C₂SiW (#156), N_C defect (next to 3 Si and 1 W), 1 in 16
functional: DFT-LDA
density of states within about 0.4 eV of the Fermi level: 0.331 states/eV per atom

CoSc₂ (101) surface (#140), 4.2 Å film
functional: r2SCAN meta-GGA
work function: 3.23 eV